formula & case & method & remark & Zr-91 spin-dipolar hyperfine constant A$_{dip}$ (A∥ = A$_{iso}$ + 2A_dip) [MHz] \\
\hline
m-ZrO$_{2}$ & substitutional lanthanum impurity at the zirconium site, charge 0, spin 1/2, about C1 symmetry, nucleus: Zr with 7 O at 2.01 to 2.34 Å, 2.12 Å from the atom with the most spin & PBEsol on HSE06 geometries & a lower, rearranged state exists; the isotropic part lacks core polarization & -1.39 \\